Formula  Space group  Method  net magnetic moment μ [Bohr magnetons per atom]
lithium copper oxide Li3CuO2  Ibam, no. 72  rev-vdW-DF2  0.00
Ba2Pa6OsIr  Fm-3m  r²SCAN  0.00
Ba-Ag-Al compound BaAg2Al2  I4/mmm, no. 139  GGA-PBE  0.00
lanthanum rhodium silicide LaRh6Si4  P-6m2, no. 187  r²SCAN  0.00